Calculated properties

AgCu2AsSe4 [P-42m] by LDA => DOS near EF (about ±0.2 eV) 0.610 states/eV per atom
Nb5Mn4Rh [P4/mmm] by SCAN+rVV10 => DOS near EF (about ±0.2 eV) 0.651 states/eV per atom
PtCu3Al4 [P4/mmm] by optB88-vdW => DOS near EF (about ±0.2 eV) 0.233 states/eV per atom
Hf4ZrRh intermetallic [P4/mmm], -1% uniaxial strain along [001] by r²SCAN => DOS near EF (about ±0.2 eV) 0.938 states/eV per atom, strain energy per atom 0.679 meV per atom, uniaxial stress (+ tensile, − compressive) -0.742 GPa
Fe2PtPdNi2 intermetallic [P4/mmm] by r²SCAN => DOS near EF (about ±0.2 eV) 0.941 states/eV per atom, spin polarization near EF -66.05 %, polycrystalline shear modulus in the Voigt-Reuss-Hill approximation 70.02 GPa, polycrystalline Young's modulus (Hill) 188.1 GPa, C11 319.0 GPa, C12 107.3 GPa
calcium magnesium cobalt silicide (CaMgCo2Si2) [P-3m1], at 3 GPa by GGA-PBEsol => DOS near EF (about ±0.2 eV) 0.644 states/eV per atom, spin polarization near EF -7.44 %, maximum site-projected spin moment 0.207 μ_B
FePt3 intermetallic [I4/mmm], +1.5% biaxial strain in the (001) plane, other dimensions held by HSE => DOS near EF (about ±0.2 eV) 0.575 states/eV per atom, spin polarization near EF -40.05 %, maximum site-projected spin moment 3.759 μ_B, strain energy per atom 10.15 meV per atom, mean biaxial stress (tension positive) 7.106 GPa [expt.: unstrained FePt3 (phase not stated): ordered moment = 3.3 μB (for Fe)]
Ti3W2 [R-3m] by r²SCAN => DOS near EF (about ±0.2 eV) 1.050 states/eV per atom
Mg2ZrCu [Cmcm] by TM => DOS near EF (about ±0.2 eV) 0.727 states/eV per atom
beta-molybdenum monoboride, +1.6% uniaxial strain along [010], other dimensions held by r²SCAN (remark: doubtful: the k-mesh, or the interpolation on it, may be too coarse) => DOS near EF (about ±0.2 eV) 0.450 states/eV per atom, average band velocity magnitude at EF 5.838 10⁵ m/s
Nb5In2Sn intermetallic [I4/mmm] by GGA-PBEsol => DOS near EF (about ±0.2 eV) 0.526 states/eV per atom
lanthanum indium telluride (La2InTe) [Cmcm] by SCAN+rVV10 => DOS near EF (about ±0.2 eV) 0.655 states/eV per atom